Formula, Space group, Functional, Result, experiment
YScSe2, No. 164, GGA-PBEsol, crystal density 5.60 g/cm³; density of states at the Fermi level 0.68 per eV per atom, -
Na2TiO3, No. 2, r²SCAN, crystal density 3.60 g/cm³; atomization energy per atom 5.22 eV/atom, Na2TiO3 (phase not stated): density = 3.19 g/cm³
NbTcO6, No. 146, vdW-DF-cx, crystal density 4.56 g/cm³, -
LiCl3, No. 62, r²SCAN, crystal density 1.81 g/cm³; E_compound − E_competing phases 63 meV/atom; atomization energy per atom 2.39 eV/atom, -
TlCl, No. 225, r²SCAN, crystal density 5.98 g/cm³; E_compound − E_competing phases 7 meV/atom; atomization energy per atom 2.86 eV/atom, density = 6.37 g/cm³ (NaCl structure); TlCl (Pm-3m): cohesive energy = 508 kJ/mol (heats of formation)
Cs2HfCl4F2, No. 12, r2SCAN+rVV10, crystal density 4.02 g/cm³; E_compound − E_competing phases 36 meV/atom; atomization energy per atom 4.54 eV/atom, -
BaAgCu3Se3, No. 63, r²SCAN, crystal density 6.47 g/cm³; E_compound − E_competing phases 16 meV/atom; atomization energy per atom 3.72 eV/atom, -
Li2TeO4, No. 12, r²SCAN, crystal density 4.41 g/cm³; atomization energy per atom 4.04 eV/atom, "Li2TeO4 (tetragonal, distorted inverse spinel, P4122): density = 4.48 g/cm³ (measured density)"
CoAsO4, No. 109, GGA-PBEsol, crystal density 6.12 g/cm³, -
PdAlO2, No. 166, GGA-PBE, crystal density 6.43 g/cm³; E_compound − E_competing phases -3 meV/atom; atomization energy per atom 5.33 eV/atom; density of states at the Fermi level 0.12 per eV per atom, -
1H-CaAlSi, -, r²SCAN, crystal density 2.36 g/cm³; atomization energy per atom 3.89 eV/atom; density of states at the Fermi level 0.319 per eV per atom, -
Sr3TeO6, No. 14, r²SCAN, crystal density 5.59 g/cm³; E_compound − E_competing phases -184 meV/atom; atomization energy per atom 5.03 eV/atom, -
GaB2F7, P1, r2SCAN+D4, crystal density 2.68 g/cm³, -
TiSnO3, No. 162, r2SCAN+rVV10, crystal density 3.58 g/cm³; E_compound − E_competing phases 54 meV/atom; atomization energy per atom 5.95 eV/atom, -
Rb2TaNbN4, I-4, r2SCAN+rVV10, crystal density 5.39 g/cm³; E_compound − E_competing phases 7 meV/atom; atomization energy per atom 5.57 eV/atom, -
KNbO2F2, Cmc21, r2SCAN+rVV10, crystal density 3.63 g/cm³; atomization energy per atom 5.62 eV/atom, -
AcPtBi, No. 186, r²SCAN, crystal density 12.16 g/cm³; E_compound − E_competing phases -6 meV/atom; atomization energy per atom 4.90 eV/atom; density of states at the Fermi level 0.15 per eV per atom, -
Na2BaAs2, No. 139, r²SCAN, crystal density 4.09 g/cm³; E_compound − E_competing phases 14 meV/atom; atomization energy per atom 2.83 eV/atom; density of states at the Fermi level 0.03 per eV per atom, -
KAgTe, No. 129, r2SCAN+rVV10, crystal density 5.10 g/cm³; E_compound − E_competing phases 17 meV/atom, -
Zr2Te4O11Br2, No. 2, r2SCAN+rVV10, crystal density 5.16 g/cm³; E_compound − E_competing phases -22 meV/atom; atomization energy per atom 4.87 eV/atom, -
CaTeI, P21/c, r2SCAN+rVV10, crystal density 4.98 g/cm³; E_compound − E_competing phases 101 meV/atom; atomization energy per atom 3.52 eV/atom, -
Nb12GaGe2Te, No. 202, r²SCAN, crystal density 8.68 g/cm³; atomization energy per atom 5.92 eV/atom; density of states at the Fermi level 1.203 per eV per atom, -
MgCdSi2As4, Pc, r2SCAN+rVV10, crystal density 4.35 g/cm³; E_compound − E_competing phases 3 meV/atom; atomization energy per atom 3.42 eV/atom, -
ZrOF2·2H2O, No. 58, r2SCAN+rVV10, crystal density 2.96 g/cm³; E_compound − E_competing phases 68 meV/atom; atomization energy per atom 4.74 eV/atom, -